At the ωB97X-D3(BJ) level, gaseous Ru(allyl)2(cod)⁺ (doublet, cation of: bis(allyl)(1,5-cyclooctadiene)ruthenium) shows a highest Hirshfeld spin population on one allyl ligand of 0.1 and a Hirshfeld spin population on the 1,5-cyclooctadiene ligand of 0.18.